Task: estimate the DFT (r2SCAN) result for Ba2 Nb1 O6 Ru1 in #225.
Answer: bare Drude plasma energy 2.17 eV, ħω of the lowest plasmon 0.85 eV, width of the transparent window on the high-energy side of the plasmon 1.07 eV, solar absorptance αs (opaque) 75 %, daylight transmittance of a 10 nm film 57 % and absorptive part ε2 of the interband dielectric function averaged from 800 to 2500 nm 0.08

Task: estimate the DFT (r2SCAN) result for Be5 Rh6 Ta1 in #71.
Answer: bare Drude plasma energy 4.41 eV, smallest principal Drude plasma energy ħω_p 3.64 eV, ħω of the lowest plasmon 15.72 eV, solar absorptance αs (opaque) 44 %, daylight transmittance of a 10 nm film 25 % and spectral width of the indefinite-permittivity range 0.00 eV

Task: estimate the r²SCAN+rVV10 result for Nb1 Se4 Ti1 in #10.
Answer: bare Drude plasma energy 3.36 eV, smallest principal Drude plasma energy ħω_p 1.21 eV, ħω of the lowest plasmon 20.26 eV, solar absorptance αs (opaque) 58 %, daylight transmittance of a 10 nm film 59 % and spectral width of the indefinite-permittivity range 0.31 eV

Task: estimate the DFT (r2SCAN) result for Ca1 Mg14 Zr1 in #187.
Answer: bare Drude plasma energy 3.55 eV, smallest principal Drude plasma energy ħω_p 3.11 eV, ħω of the lowest plasmon 11.10 eV, quasi-static Q_LSPR (−ε1/ε2) at 633 nm 1.2, solar absorptance αs (opaque) 22 % and daylight transmittance of a 10 nm film 24 %

Task: estimate the DFT (r2SCAN) result for YMg4Ag5 in P4/mmm.
Answer: bare Drude plasma energy 6.55 eV, smallest principal Drude plasma energy ħω_p 6.08 eV, ħω of the lowest plasmon 9.40 eV, quasi-static Q_LSPR (−ε1/ε2) at 633 nm 0.93, solar absorptance αs (opaque) 22 % and daylight transmittance of a 10 nm film 29 %

Q: What does DFT (r2SCAN) give for Y2Rh5InB2 in P4/mbm?
A: The bare Drude plasma energy is 3.04 eV, the smallest principal Drude plasma energy ħω_p is 2.53 eV, the ħω of the lowest plasmon is 12.79 eV, the solar absorptance αs (opaque) is 47 %, the daylight transmittance of a 10 nm film is 26 % and the spectral width of the indefinite-permittivity range is 0.00 eV.

Task: estimate the DFT (r2SCAN) result for MgCu4Zn in F-43m.
Answer: bare Drude plasma energy 7.29 eV, ħω of the lowest plasmon 11.30 eV, quasi-static Q_LSPR (−ε1/ε2) at 633 nm 2.2, solar absorptance αs (opaque) 18 %, daylight transmittance of a 10 nm film 39 % and absorptive part ε2 of the interband dielectric function averaged from 800 to 2500 nm 35

Task: estimate the DFT (r2SCAN) result for Al2 Mn1 Pd1 in #123.
Answer: bare Drude plasma energy 6.59 eV, smallest principal Drude plasma energy ħω_p 6.19 eV, ħω of the lowest plasmon 17.87 eV, solar absorptance αs (opaque) 41 %, daylight transmittance of a 10 nm film 39 % and spectral width of the indefinite-permittivity range 0.00 eV

Q: What does r²SCAN+U give for Mn1 O6 Sc1 Sr2 in #225?
A: The bare Drude plasma energy is 2.16 eV, the ħω of the lowest plasmon is 1.18 eV, the width of the transparent window on the high-energy side of the plasmon is 2.18 eV, the solar absorptance αs (opaque) is 77 %, the daylight transmittance of a 10 nm film is 96 % and the absorptive part ε2 of the interband dielectric function averaged from 800 to 2500 nm is 1.0.

Task: estimate the DFT (r2SCAN) result for Au1 Ga1 Ni1 in #12.
Answer: bare Drude plasma energy 4.63 eV, smallest principal Drude plasma energy ħω_p 4.36 eV, ħω of the lowest plasmon 13.18 eV, quasi-static Q_LSPR (−ε1/ε2) at 633 nm 0.56, solar absorptance αs (opaque) 35 % and daylight transmittance of a 10 nm film 27 %

Task: estimate the DFT (r2SCAN) result for Co1 Ni1 Sc2 in #123.
Answer: bare Drude plasma energy 5.26 eV, smallest principal Drude plasma energy ħω_p 5.01 eV, ħω of the lowest plasmon 13.58 eV, solar absorptance αs (opaque) 48 %, daylight transmittance of a 10 nm film 33 % and spectral width of the indefinite-permittivity range 0.00 eV

Q: What does DFT (r2SCAN) give for Fe1 Ge2 Zr2 in #127?
A: The bare Drude plasma energy is 2.55 eV, the smallest principal Drude plasma energy ħω_p is 2.18 eV, the ħω of the lowest plasmon is 17.99 eV, the solar absorptance αs (opaque) is 49 %, the daylight transmittance of a 10 nm film is 29 % and the spectral width of the indefinite-permittivity range is 0.00 eV.

Q: What does DFT (r2SCAN) give for Ag5 Ru1 Y6 in #65?
A: The bare Drude plasma energy is 4.21 eV, the smallest principal Drude plasma energy ħω_p is 3.78 eV, the ħω of the lowest plasmon is 11.54 eV, the quasi-static Q_LSPR (−ε1/ε2) at 633 nm is 0.27, the solar absorptance αs (opaque) is 40 % and the daylight transmittance of a 10 nm film is 42 %.

Q: What does DFT (r2SCAN) give for L21 Co₂VSi?
A: The bare Drude plasma energy is 3.52 eV, the ħω of the lowest plasmon is 21.31 eV, the solar absorptance αs (opaque) is 52 %, the daylight transmittance of a 10 nm film is 21 % and the absorptive part ε2 of the interband dielectric function averaged from 800 to 2500 nm is 12.

Q: What does DFT (r2SCAN) give for Pt3 Zr2 in #63?
A: The bare Drude plasma energy is 3.58 eV, the smallest principal Drude plasma energy ħω_p is 3.40 eV, the ħω of the lowest plasmon is 12.66 eV, the solar absorptance αs (opaque) is 50 %, the daylight transmittance of a 10 nm film is 34 % and the spectral width of the indefinite-permittivity range is 0.00 eV.

Task: estimate the DFT (r2SCAN) result for Mo1 Ta1 W2 in #71.
Answer: bare Drude plasma energy 6.84 eV, smallest principal Drude plasma energy ħω_p 6.70 eV, ħω of the lowest plasmon 10.48 eV, quasi-static Q_LSPR (−ε1/ε2) at 633 nm 0.05, solar absorptance αs (opaque) 37 % and daylight transmittance of a 10 nm film 19 %

Q: What does DFT (r2SCAN) give for Au4 La1 Mg1 Sn2 in #166?
A: The bare Drude plasma energy is 4.31 eV, the smallest principal Drude plasma energy ħω_p is 3.65 eV, the ħω of the lowest plasmon is 12.06 eV, the quasi-static Q_LSPR (−ε1/ε2) at 633 nm is 0.31, the solar absorptance αs (opaque) is 33 % and the daylight transmittance of a 10 nm film is 23 %.

Q: What does DFT (r2SCAN) give for In2 Pd4 Y3 in #12?
A: The bare Drude plasma energy is 3.70 eV, the smallest principal Drude plasma energy ħω_p is 2.75 eV, the ħω of the lowest plasmon is 11.88 eV, the quasi-static Q_LSPR (−ε1/ε2) at 633 nm is 0.41, the solar absorptance αs (opaque) is 40 % and the daylight transmittance of a 10 nm film is 41 %.

Q: What does DFT (r2SCAN) give for Ir1 Sc3 Te2 Zr3 in #189?
A: The bare Drude plasma energy is 2.80 eV, the smallest principal Drude plasma energy ħω_p is 1.42 eV, the ħω of the lowest plasmon is 16.81 eV, the quasi-static Q_LSPR (−ε1/ε2) at 633 nm is 0.03, the solar absorptance αs (opaque) is 44 % and the daylight transmittance of a 10 nm film is 24 %.

Q: What does DFT (r2SCAN) give for Ca5YZn6 in Cmmm?
A: The bare Drude plasma energy is 4.68 eV, the smallest principal Drude plasma energy ħω_p is 4.35 eV, the ħω of the lowest plasmon is 11.76 eV, the quasi-static Q_LSPR (−ε1/ε2) at 633 nm is 0.28, the solar absorptance αs (opaque) is 34 % and the daylight transmittance of a 10 nm film is 37 %.

Task: estimate the DFT (r2SCAN) result for Cu3 Hf3 Ni2 in #189.
Answer: bare Drude plasma energy 3.75 eV, smallest principal Drude plasma energy ħω_p 2.86 eV, ħω of the lowest plasmon 15.72 eV, quasi-static Q_LSPR (−ε1/ε2) at 633 nm 0.05, solar absorptance αs (opaque) 40 % and daylight transmittance of a 10 nm film 27 %

Task: estimate the DFT (r2SCAN) result for Ge4 La3 Pd2 Zn2 in #71.
Answer: bare Drude plasma energy 2.69 eV, smallest principal Drude plasma energy ħω_p 1.79 eV, ħω of the lowest plasmon 13.21 eV, solar absorptance αs (opaque) 50 %, daylight transmittance of a 10 nm film 24 % and spectral width of the indefinite-permittivity range 0.00 eV

Task: estimate the r²SCAN+rVV10 result for AgTe5 in Cmcm.
Answer: bare Drude plasma energy 5.51 eV, smallest principal Drude plasma energy ħω_p 4.69 eV, ħω of the lowest plasmon 16.92 eV, quasi-static Q_LSPR (−ε1/ε2) at 633 nm 1.4, solar absorptance αs (opaque) 18 % and daylight transmittance of a 10 nm film 23 %

Q: What does DFT (r2SCAN) give for As1 Nb1 in #63?
A: The bare Drude plasma energy is 3.31 eV, the smallest principal Drude plasma energy ħω_p is 3.13 eV, the ħω of the lowest plasmon is 20.99 eV, the solar absorptance αs (opaque) is 46 %, the daylight transmittance of a 10 nm film is 22 % and the spectral width of the indefinite-permittivity range is 0.00 eV.